At the r²SCAN+rVV10 level, Bi2RhSr6 (#14) shows a cell volume per atom of 39.6 Å³/atom.
At the r2SCAN meta-GGA level, Sc2MgZrRh4 (R-3m) shows an Im ε_inter at ħω = 3 eV of 11 and an Im ε_inter at ħω = 5 eV of 13.
At the r2SCAN meta-GGA level, Ba(OH)2·3H2O (Pnma) shows an electronic band gap at the r2SCAN level without SOC of 5.58 eV.
According to r2SCAN meta-GGA, CaMgSi (Pnma) has an elastic constant C11 of 116 GPa, an elastic constant C12 of 19.3 GPa, an elastic constant C13 of 21.3 GPa, an elastic constant C22 of 120 GPa, an elastic constant C23 of 36.4 GPa and an elastic constant C33 of 92.5 GPa.
At the r²SCAN+rVV10 level, C8H20Cl4MoO2 (#14) shows a computed band gap of 0.60 eV.
According to r2SCAN meta-GGA, Mn2LaSiC (#63) has a Vzz at the La nucleus of -7.15 ×10²¹ V/m², a La quadrupolar asymmetry parameter ηQ of 0.09, a size of the La NMR quadrupolar coupling CQ of 35.6 MHz, a frequency of the uppermost La NQR line of 7.62 MHz, a Vzz at the Mn nucleus of 3.68 ×10²¹ V/m² and a Mn quadrupolar asymmetry parameter ηQ of 0.52.
At the r2SCAN meta-GGA level, LiPtF5 (C2/c) shows an energy offset between the first and second valence bands of 0.00 eV.
At the r2SCAN meta-GGA level, GaAu2Na6 (#166) shows an electron occupation of the 5d subshell per gold atom of 9.8, an Au 5d-band center vs. EF (occupied states) of -4.40 eV, an electron occupation of the 4s subshell per gallium atom of 1.6, a Ga 4s-band center vs. EF (occupied states) of -5.97 eV, an electron occupation of the 4p subshell per gallium atom of 2.7 and a Ga 4p-band center vs. EF (occupied states) of -1.97 eV.
According to r²SCAN+rVV10, Be2YCsBr8 (#148) has a conduction-band effective mass of 3.10 m₀.
According to HSE06 hybrid DFT, SnPtTe (#198) has a computed band gap of 0.25 eV.
According to r²SCAN+rVV10, Bi2Sr6PSe (#14) has an E_f of -1.32 eV/atom.
According to r2SCAN meta-GGA, Ni4TiSc2Si4 (#71) has a D(EF) of 0.57 per eV per atom.